Calculated properties

Task: estimate the GGA-PBEsol result for L12 Pd3Ti(311) surface (5.8 Å thin film).
Answer: vacuum work function 4.48 eV

Task: estimate the SCAN+rVV10 result for Br2I4Mg2Mn (C2/m).
Answer: net magnetization 0.56 Bohr magnetons per atom

Task: estimate the r2SCAN meta-GGA result for CuLaMg(10-10) surface (P-62m) (6.6 Å thin film).
Answer: surface energy γ 1.05 J m⁻²

Task: estimate the r2SCAN meta-GGA result for the (110) surface of TiPd2Zn3 (P4mm) (9.0 Å film) (remark: doubtful).
Answer: density of states within about 0.2 eV of the Fermi energy 0.464 states/eV per atom

Task: estimate the r²SCAN+rVV10 result for the neutral point defect V(Br) in a sheet of BrH2Lu (32-atom simulation cell).
Answer: calculated max. energy gap near E_F 0.715 eV and calculated highest occupied to lowest unoccupied eigenvalue gap 0.715 eV

Task: estimate the HSE06 hybrid DFT result for Bi2Ge3S6 (R3m).
Answer: density of states within about 0.4 eV of the Fermi energy 0.145 states/eV per atom

Q: What does PET-OMAD-S (machine-learned potential) give for the point defect Bi(Sn) (site 1 of 3) in PtS5Sn3Te3 (Cm) (1 in every 6 substituted) (remark: doubtful: it includes the strain energy of another functional's geometry)?
A: The energy of substitution is 0.67 eV.

Q: What does GGA-PBEsol give for a thin (110)-oriented layer of NiRh5 (≈8-Å-thick layer, film plane {100} in the underlying cubic frame, outermost Ni exchanged for Co)?
A: The density of states within about 0.2 eV of the Fermi energy is 1.839 states/eV per atom, the electron spin polarization in an energy window around E_F is -7.27 % and the largest local magnetic moment (spin contribution) is 1.884 μ_B.

Q: What does r²SCAN+SOC give for the neutral point defect H(i) in CuRh4Sb3Sr2 (P-4m2) (30-atom simulation cell)?
A: The density of states within about 0.4 eV of the Fermi energy is 0.603 states/eV per atom.

Task: estimate the GGA-PBEsol result for CoCuNi2 (I4/mmm).
Answer: net magnetization 0.69 Bohr magnetons per atom

Task: estimate the GGA-PBEsol result for the neutral point defect Ir(Al) (next to 6 Al, 4 Cu and 3 Ir) in AgAl4Cu2Ir (P3m1) (32-atom supercell, elemental reference states).
Answer: energy of formation 1.34 eV

Task: estimate the HSE06 hybrid DFT result for the neutral point defect V(Fe) in FeGa5Zr (P4/mmm) (28-atom simulation cell).
Answer: density of states within about 0.4 eV of the Fermi energy 0.268 states/eV per atom

Task: estimate the PET-OMat-S+D3(BJ) (machine-learned potential) result for a 2D sheet of BiSbSc2Te6 (Pm) (1 monolayer).
Answer: cleaving energy 0.51 J m⁻²

Q: What does HISS give for Ag2AuIn(100) surface (I-4m2) (6.3 Å thin film)?
A: The density of states within about 0.2 eV of the Fermi energy is 0.244 states/eV per atom.

Task: estimate the r2SCAN meta-GGA result for the point defect Cr(Zr) in cubic barium zirconate (1 in every 8 substituted).
Answer: lattice constant a 4.172 Å, average of the 6 shortest interatomic distances from the doping site 1.993 Å and relative change in mean atomic volume -2.373 %

Q: What does GGA-PBEsol give for GeO8Pb3 (P2)?
A: The formation energy per atom is -1.09 eV per atom.